Simulation summary

Within r2SCAN, ZrSi2 (space group Cmcm) (C49 structure, axes c < a < b, in shear on (010) along [100], other stresses relaxed) is found to have an interatomic distance of the most elongated Zr-Si neighbor pair at 0% applied shear strain of 2.823 Å, an interatomic distance of the most elongated Zr-Si neighbor pair at 1.4% applied shear strain of 2.840 Å, an interatomic distance of the most elongated Zr-Si neighbor pair at 3.5% applied shear strain of 2.867 Å, an interatomic distance of the most elongated Zr-Si neighbor pair at 7% applied shear strain of 2.918 Å, an interatomic distance of the most elongated Zr-Si neighbor pair at 10.5% applied shear strain of 2.973 Å and an interatomic distance of the most elongated Zr-Si neighbor pair at 14% applied shear strain of 3.036 Å.